Computed values

Crystal & System & Theory & Remark & Result \\
\hline
α-cristobalite SiO2(101) with 4.9 single silanols per nm² & band of the umbrella of CH3 bonded to C (one mode per cell) at the reacting site after the step O-MoCl4* + AlEt3 → O-MoEtCl3* + AlEt2Cl (earlier: MoCl5 binds at O-H and loses Cl as HCl), 1.6 nm² cell & rev-vdW-DF2 & such values missed their lab check in r2SCAN+rVV10; the product may have lower forms & harmonic wavenumber 1349 cm-1 \\
amorphous InGaZnO$_{4}$ surface carrying 6.9 × 10¹⁴ OH/cm² & band of the symmetric N-C stretch of CH2 bonded to C and N (mixed with the N-Si stretch of SiH2 bonded to N and O; rock of CH3 bonded to C; the lower in wavenumber of 2 such; one mode per cell) at the reacting site before the step O-H* + O-SiH2(NEt2)* → (O)2SiH2* + HNEt2 (earlier: SiH2(NEt2)2 binds at O-H and loses NEt2 as HNEt2), 1.2 nm² supercell & rev-vdW-DF2 & such values missed their lab check in r2SCAN+rVV10; one small patch, and a learned potential made the glass & harmonic wavenumber 642 cm-1 \\
bare Ir(111) & band of the antisymmetric Ir-O stretch of O bonded to three Ir (2 modes per cell) at the reacting site after the step OH* → O* + H* (earlier: OH is adsorbed alone), 1.0 nm² cell & rev-vdW-DF2 & such values missed their lab check in r2SCAN+rVV10; the product may have lower forms & harmonic wavenumber (intensity-weighted mean) 352 cm-1 \\
Mo(110) bearing 0.5 ML O at threefold hollow sites in a (2×1) arrangement & band of the in-plane vibration of H bonded to three Mo (the lower in wavenumber of 2 such; one mode per cell) at the reacting site after the step H2O → OH* + H* (H2O dissociates at a bond to H), 1.1 nm² supercell & r²SCAN+rVV10 & such values missed their lab check in r2SCAN+rVV10; the product may have lower forms & harmonic wavenumber 596 cm-1; harmonic wavenumber with D in place of H 423 cm-1 \\